At the r2SCAN+rVV10 level, AlMe2(OiPr) adsorbed on amorphous HfO2 with 6.7 OH per nm² (adsorbed as the whole molecule, 0.84 per square nanometre) (remark: one small patch, and a learned potential made the glass) shows a shortest bond from adsorbate O to surface Hf of 2.23 Å, a shortest bond from adsorbate Al to surface O of 1.86 Å, a largest change in Al-O bond length on adsorption of 0.127 Å, a largest change in Al-C bond length on adsorption of 0.023 Å and a largest change in C-O bond length on adsorption of 0.013 Å.